monoclinic Ti3Mo5 [#12] by PBEsol -> average volume per atom 15.3 Å^3/atom